{"compound": "uncoated rutile-phase SnO2(110)", "system": "ordered monolayer of the thiol C6HF5S (R-SH → RS* + H*, R = pentafluorophenyl, H* on a surface anion), areal density 1.86 nm⁻², 2-molecule supercell", "method": "rev-vdW-DF2", "remark": "this kind of calculation missed its lab check; sensitive to the slab's thickness", "d_SAM (top uncoated-surface atom to top adsorbate atom, excl. H) [Å]": 3.8}
{"compound": "pristine (001) facet of monoclinic-phase HfO2", "system": "ordered monolayer of the carboxylic acid C12H25NO2 (R-COOH → RCOO* + H*, R = 11-aminoundecyl, H* on a surface anion), areal density 3.79 nm⁻², 1-molecule supercell", "method": "rev-vdW-DF2", "remark": "this kind of calculation missed its lab check; includes a rearrangement of the surface", "d_SAM (top uncoated-surface atom to top adsorbate atom, excl. H) [Å]": 11.2}